First-principles data

| Formula | Case | Functional | Remark | Result |
|---|---|---|---|---|
| amorphous SiO2 with 4.1 OH per nm² | reaction MoF6 → MoF5* + F* at a full inhibitor layer of (dimethylamino)trimethylsilane (bound by SiMe3(NMe2) + H* → SiC3H9* + C2H7N; 2.8 per nm²), less one molecule per cell,, 1.45 nm² cell, gas at 10 Pa | transition-state theory on optB88-vdW//r²SCAN+rVV10 | not checked against measurements; an unconfirmed saddle; one patch of a glass that a learned potential made; the slab has a lower form; with estimated vibrations | common logarithm of the forward reaction rate coefficient (per second, from the adsorbed state) at 400 °C 6.3 |
| β-Si3N4(0001) with 6.0 Si-H and 6.0 NH per nm² | reaction Si-H* + HfCl4 → Si-HfCl3* + HCl, 1.50 nm² cell, gas at 10 Pa | transition-state theory on rev-vdW-DF2//r²SCAN+rVV10 | this method missed its lab check on sticking probabilities; with estimated vibrations | common logarithm of the forward reaction rate coefficient (per second, from the adsorbed state) at 250 °C -9.8 |